First-principles data

- (101) face of alpha-cristobalite SiO₂ carrying 4.9 hydroxyls per square nanometre as single silanols, surface O atom (bonded to Si, and to Hf of the adsorbate; 0.1 Å above the adsorbate-free surface's top heavy atom) beside the adsorbed product of the step O-Hf(MeCp)2(OMe)* + H2O + H2O → O-Hf(MeCp)2(OH)* + MeOH + H2O (earlier: Hf(MeCp)2Me(OMe) binds at O-H and loses Me as CH4), coverage 0.61 × 10¹⁴ cm⁻²: HSE06 ΔSCF on r²SCAN+rVV10 geometries (remark: its lab check passed, but had no case like this; the product may have lower forms) E_B(O 1s) (adsorbate-free surface E_vac = 0, calibrated to one experimental line) 536.42 eV, E_B(O 1s) − E_B(substrate O 1s) -1.53 eV